Al3Mo12Si [Pmmm] was studied in r2SCAN, where its electrons per atom (filled shells, Mo 4d) equals 5.3, its band centre from the Fermi level (filled shells, Mo 4d) equals -2.79 eV, its electrons per atom (filled shells, Al 3p) equals 2.2, its band centre from the Fermi level (filled shells, Al 3p) equals -3.29 eV, its electrons per atom (filled shells, Si 3p) equals 2.8 and its band centre from the Fermi level (filled shells, Si 3p) equals -4.24 eV.

EuSrH2I2 [P4mm] was studied in r2SCAN+rVV10, where its electrons per atom (filled shells, Eu 5d) equals 1.4, its electrons per atom (filled shells, Eu 4f) equals 7.0, its band centre from the valence band top (filled shells, Eu 4f) equals -0.07 eV, its electrons per atom (filled shells, H 1s) equals 1.4, its band centre from the valence band top (filled shells, H 1s) equals -4.03 eV and its electrons per atom (filled shells, I 5p) equals 5.5.

TlCdO5As [C2/c] was studied in r2SCAN, where its electrons per atom (filled shells, As 4s) equals 0.5, its band centre from the valence band top (filled shells, As 4s) equals -8.36 eV, its electrons per atom (filled shells, As 4p) equals 1.2, its band centre from the valence band top (filled shells, As 4p) equals -4.57 eV, its electrons per atom (filled shells, O 2p) equals 5.0 and its band centre from the valence band top (filled shells, O 2p) equals -2.41 eV.

Li2AgBiF6 [R3] was studied in r2SCAN, where its electrons per atom (filled shells, Ag 4d) equals 10, its band centre from the valence band top (filled shells, Ag 4d) equals -0.39 eV, its electrons per atom (filled shells, Bi 6s) equals 1.8, its band centre from the valence band top (filled shells, Bi 6s) equals -8.28 eV, its electrons per atom (filled shells, Bi 6p) equals 1.0 and its band centre from the valence band top (filled shells, Bi 6p) equals -4.72 eV.